formula	space group	system	functional	surface energy per unit area [J/m^2]
(11-20)-oriented CuPt-ordered InGaAs2 surface	R3m, No. 160	4.2 Å film	DFT-PBE	0.37